Computed values

| Crystal | Space group | System | Method | Remark | Result |
|---|---|---|---|---|---|
| monoclinic O2Zr | P21/c | Si-Cl pair (Si_Zr–Cl_O), charge 0, spin 1/2, on the O site with 3 Zr at a mean 2.09 Å, about C1 symmetry, nucleus: O with 4 Zr at 2.12 to 2.31 Å, 2.12 Å from the atom with the most spin | PBEsol on HSE06 geometries | this charge is never the stable one | isotropic ¹⁷O HFCC 2.03 MHz; ¹⁷O anisotropic HFCC A_aniso (A∥ = A_iso + 2A_aniso) -5.42 MHz; nuclear quadrupole coupling constant of ¹⁷O 0.29 MHz; N↑ − N↓ in the atom's Voronoi cell 0.064 electrons |
| reduced-density amorphous SiO2 | - | reaction Si-O + H2 → Si-H + H-O of one molecule with one Si-O bond, attack on Si bonded to 4 O, cleaving one typical 1.62 Å bond to O that bridges 2 Si at 129° | r2SCAN+rVV10 | this method missed its lab check on reaction energies; the glass is a bond-switching model | reaction energy relative to the gas-phase molecule and the pristine glass (negative = exothermic) 1.62 eV |
| bare Cu(100) | - | ordered monolayer of the phosphonic acid C12H24F3O3P (R-PO(OH)2 → RPO3H* + ½ H2, R = 12,12,12-trifluorododecyl), 3.94 molecules per nm², 1 per cell | rev-vdW-DF2 | this kind of calculation missed its lab check | adlayer thickness from the outermost atom of the uncoated surface to that of the adsorbates, disregarding hydrogen 14.9 angstrom |
| beta-Ga2O3 | C2/m | Fe on Ga's site next to Zr on Ga's site, in its lowest form at each charge | DD-r2SCAN | the supercell may bias an open shell's anisotropy; not checked against measurements | dE_f/dε for biaxial strain in the (001) plane, tension positive, q = 0 -206 meV/%; strain coefficient of the formation energy for uniaxial stress along [100], tension positive, charge state q = 0 -48 meV/% |
| Ta substituting for Co at the coincidence interface of Si-terminated CoSi2(111) with two sheets of graphene | - | one solute atom per 1.10 nm², matched at 3:7 surface cells, rotated by 10.9°, graphene strained by 0.1% and 0.1% | rev-vdW-DF2 | the same calculation in r2SCAN missed its lab check; an idealized interface, with no sites tried inside the graphene; a lower, rearranged form isn't counted | change in ideal work of separation per segregant atom, Rice-Wang thermodynamic model, segregant on the CoSi2 fracture surface (negative if embrittling) -0.01 eV |
| amorphous In-Ga-O with In:Ga = 1:5 | - | O atom (neighbours Ga at 1.89 Å (which has 4 O), Ga at 1.92 Å (4 O), Ga at 1.94 Å (4 O)), quenched structure 4, no defects, broadening of 1 eV, energy axis shifted so the ZnO peak matches experiment | r2SCAN with half a core hole | such values missed their lab check; a learned potential made the glass | O K-edge onset energy (σ = 0.25 Mb) 533.25 eV; O K-edge XAS centroid (528–548 eV) 539.17 eV; O K-edge XAS peak position (1st of 2 peaks) 536.1 eV; energy of the 2nd of 2 peaks in the O K-edge XANES 539.0 eV |
| 4H-CSi | - | Pd replacing Si (Pd_Si), 4H, hex. Si site, net charge +2, 1E+20 defects/cc, excl. free-carrier scattering | PBEsol (partly with r2SCAN force constants) + T-matrix and Boltzmann transport | the same calculation in r2SCAN missed its lab check on dopants that give free carriers; the defect's scattering is probably a little low; from a small supercell, whose images affect the defect strongly | mode-averaged phonon-defect scattering rate at ν = 2 THz 1.4 ns⁻¹; mode-averaged phonon-defect scattering rate at ν = 3 THz 21 ns⁻¹; mode-averaged phonon-defect scattering rate at ν = 4 THz 620 ns⁻¹; mode-averaged phonon-defect scattering rate at ν = 6 THz 66 ns⁻¹; mode-averaged phonon-defect scattering rate at ν = 8 THz 82 ns⁻¹; mode-averaged phonon-defect scattering rate at ν = 12 THz 110 ns⁻¹ |
| silicon vacancy close to the Si(001)/Si4O5N2 interface | - | 3.3 Å into the Si from interface 2, at a site bonded to 4 Si | hybrid DFT (HSE06) | one site in one model; includes a wider rearrangement of the stack; the carrier is trapped on other atoms nearby; its rebonding leaves an atom further out short of a bond; not converged with the cell's size; a broken-symmetry spin state; this method missed its lab check | ε(0/-2) − E_VBM, a-Si4O5N2 3.33 eV; E_CBM(a-Si4O5N2) − ε(0/-2) 2.68 eV |
| I-covered Ge(100) at 6.3 I atoms/nm², starting from the clean p(2×2) buckled-dimer surface | - | reaction 1/2 I2(g) → I(surface), A = 1.28 nm² per surface cell | r2SCAN+rVV10 | this method missed its lab check on metals | mean ΔE_rxn from zero up to this coverage -1.60 eV; mean energy of reaction for raising the coverage from 4.7 per nm² to this value -1.47 eV |
| RhCl adsorbed on the Rh (100) facet | - | - | RPBE//rev-vdW-DF2 | the same calculation in rev-vdW-DF2 missed its lab check | formation energy with Rh(s), HCl(g) and H2(g) as reference states -0.40 eV |
| the reaction Ru(C2H5)Cp(CO)2* → Ru(CH3CH)Cp(CO)2* + H* on Ru(10-15) precovered with 8.9 CO per nm² | - | 1.69 nm² cell | rev-vdW-DF2 | this method missed its lab check on clean surfaces' barriers | forward barrier Ea,fwd, referenced to the adsorbed reactant 0.12 eV |
| Cl incorporated on the Si sublattice where Si-terminated CoSi2(111) meets Ta-terminated WC-type TaN(0001) in a coincidence lattice | - | A = 0.86 nm² per solute, coincidence lattice of 7:12 surface meshes, azimuthal rotation 10.9°, TaN strained by -2.2% and -2.2% | DFT-PBEsol | the same calculation in r2SCAN missed its lab check; an idealized interface, with no sites tried inside the TaN; the conductor would break within itself first | change in ideal work of separation per segregant atom, Rice-Wang thermodynamic model, segregant on the CoSi2 fracture surface (negative if embrittling) -2.03 eV |
| cubic InP | F-43m | vacancy-C pair (Va_P–C_P), charge +2, atom: In with 1 C at 2.17 Å, 2 P at 2.55 Å and 1 In at 3.38 Å, 2.2 Å from the defect | r2SCAN ΔSCF | such values missed their lab check, which had only other elements; one k-point can split like atoms by about 0.3 eV | In 3d core-electron binding energy shift (ΔCEBE) relative to the pristine lattice 0.71 eV; initial-state term of ΔEB(In 3d) (defective minus perfect crystal) 0.69 eV; final-state term of the In 3d CLS (referenced to the defect-free bulk) 0.02 eV |
| adsorbed Cu cluster of size n = 5 on Si(111) whose top Si atoms each carry one H | - | minimum-energy configuration found, non-reacted with the surface | DFT-PBEsol | the same calculation in r2SCAN+rVV10 missed its lab check; includes a change of depth between the clusters; a larger cell may hold a lower, longer shape; rests on an intact structure that is metastable against reacting with the surface | dissociation energy into adsorbed 3-atom and 2-atom clusters 1.71 eV |
| amorphous Ga-Zn-O with Ga:Zn = 1:2 | - | O atom (bonded to 1 Ga and 3 Zn; 3.27 Å from the defect) at interstitial H (charge -1; as a hydroxyl; nearest metals Zn at 2.4 Å, Ga at 2.6 Å, Zn at 2.6 Å, Ga at 2.6 Å and Zn at 3.0 Å) | DFT (r2SCAN) | such values missed their lab check; a learned potential made the glass; metals trap two of the electrons, and in HSE06 such forms are almost never as stable as charge +1 | C_Q (e²qQ/h) of ¹⁷O 2.09 MHz; quadrupole asymmetry parameter η 0.60 |
| cubic In2O3 | - | vacancy-N pair (Va_In–N_O), charge +1, spin 1/2, on the In site with 6 O at a mean 2.19 Å, about C1 symmetry, nucleus: In with 5 O at 2.09 to 2.24 Å, 3.45 Å from the atom with the most spin | DD-PBE0 on HSE06 geometries | this charge is never the stable one | e²Qq/h of ¹¹⁵In -151 MHz; N↑ − N↓ in the atom's Voronoi cell 0.001 electrons |